{"formula": "one adsorbed Au atom on an Ta(110) substrate", "xc": "r2SCAN+rVV10", "nearest-neighbor Ta distance at the saddle point of the minimum-barrier hop [Å]": 2.63, "transition-state height above the clean surface's topmost atom, for the lowest-barrier hop [Å]": 2.11, "Bader charge at the transition state for the most favourable hop [e]": -0.72, "size of the adatom's Hirshfeld spin moment at the activated state of the easiest hop [μ_B]": 0.00}